[r²SCAN+rVV10] one O atom on free-standing graphene with a single C vacancy whose 3 rim atoms are replaced by N, where it lands: vertical distance from the central plane of the sheet = 1.42 angstrom, O Bader charge = -0.44 e, site-projected magnetic moment of O inside its PAW sphere = 0.29 Bohr magnetons, distance from the guest O to the nearest N atom in the sheet = 1.26 angstrom, maximum atomic displacement Δr_max within the membrane = 0.89 angstrom, total spin magnetic moment = 1 Bohr magnetons
[r²SCAN+rVV10] one In atom on free-standing monolayer h-BN with a single B vacancy, at 4% biaxial tension, where it lands (remark: this method missed its lab check): out-of-plane distance from the center plane of the sheet = 0.82 angstrom
[r²SCAN+rVV10] one S atom on free-standing pristine monolayer 1H-MoS2, where it lands: vertical distance from the central plane of the sheet = 3.44 angstrom, S Bader charge = -0.11 e, site-projected magnetic moment of S inside its PAW sphere = 0.00 Bohr magnetons, shortest distance from the guest S to the sheet's S = 1.92 Å, maximum atomic displacement Δr_max within the membrane = 0.05 angstrom, total spin magnetic moment = 0.00 Bohr magnetons
[r²SCAN+rVV10] one Sr adatom on free-standing monolayer 1H-MoS2 with one Mo replaced by Re, at the transition state for passing through: out-of-plane distance from the center plane of the sheet = 0.00 angstrom, Bader charge on the Sr atom = 1.16 e, local magnetic moment on the Sr atom from Hirshfeld partitioning = 0.04 Bohr magnetons, total magnetic moment = 1 Bohr magnetons, nearest-neighbor Sr–Re distance = 2.54 angstrom, nearest-neighbor Sr–S distance = 2.59 angstrom